Calculated properties

Compound	Symmetry	System	Functional	Remark	Formation enthalpy [eV per atom]
K2NaVO3	P42/mnm	-	PBE+U	-	-1.80
GeSiO4	Pmma	-	PBE	-	-2.14
AuScBr4	C2/m	-	PBE+D3(BJ)	-	-1.24
YLuO3	R32	-	r2SCAN+rVV10	doubtful: it includes the strain energy of another functional's geometry	-3.92
Hf3TiSSe7	-	ultrathin sheet	BLYP	doubtful: it includes the strain energy of another functional's geometry	-1.33
Al3B5C	Amm2	-	PET-MAD-S 1.6 (machine-learned potential)	-	0.13
Ca2AuN	Fm-3m	-	LAK	-	-0.33
Sr2HfZrO6	I4/m	-	LDA	-	-3.86
Ga5AlN6	P3m1	-	PBEsol	-	-0.77
CaMnFeP2	I-4m2	-	PET-OMat-S (machine-learned potential)	-	-0.83
AlB3N4	P-6m2	-	rVV10	-	-0.66
LuSbN2F2	P-4m2	-	PET-MAD-S 1.6 (machine-learned potential)	-	-1.73
PdNiGeSi	Pm	-	r2SCAN	-	-0.39
Ti4V3MoN4	Pmm2	-	PET-MAD-S 1.6 (machine-learned potential)	-	-1.18
PtNiSi2	Pmn21	-	MACE-MPA-0 (machine-learned potential)	-	-0.58
Li3Te4SbO12	P1	-	PBE	doubtful	-1.34
SnGe3Se8	P-4	-	LDA	doubtful: it relaxed to a cell whose proportions differ from the given one's by over 8%	-0.19
Ba3SnTa2O9	P-3m1	-	LDA	doubtful: it includes the strain energy of another functional's geometry	-3.04
GeSb2Se4	I-4m2	-	LAK	doubtful: it includes the strain energy of another functional's geometry	-0.03
PbSnO3 (lead metastannate)	Amm2	-	MACE-MPA-0 (machine-learned potential)	-	-1.53
Al2NP	P3m1	-	PBEsol	-	-0.71
Ba2PTaO6	P4/mmm	-	r2SCAN	-	-2.67
PbSiP2	P3m1	-	SevenNet-l3i5+D3(BJ) (machine-learned potential)	-	0.06
CdMgSn2O6	R3	-	PBE	-	-1.72